Computed values

monoclinic Sc4AlN5 [C2/m]
functional: SevenNet-l3i5+D3(BJ) (machine-learned potential)
volume per atom: 11 A^3/atom

Al6N5P [Cm], -2% biaxial strain in the (001) plane
functional: MACE-MPA-0 (machine-learned potential)
energy relative to the unstrained structure: 8.277 meV/atom
mean biaxial stress (tension positive): -5.582 GPa